Simulation summary

Formula  Symmetry  Theory  ħω_p [eV]  RMS Fermi velocity [×10⁵ m/s]  Interconnect figure of merit ρλ [×10⁻¹⁶ Ω m²]  Minimum plasma frequency [eV]  max. plasma freq. [eV]  Product of resistivity and electron mean free path along the most favourable axis [×10⁻¹⁶ Ω m²]
ZrCd  P4/nmm  r²SCAN  4.56  4.93  13.4  3.80  4.90  11.1
Sc8As3SeS4  R-3m  r²SCAN  4.16  5.27  16.1  4.13  4.22  15.8